Computed values

When ordered Hf0.75Zr0.25Se2 [C2/m] is calculated with HSE06, the computed direct band gap is 1.288 eV.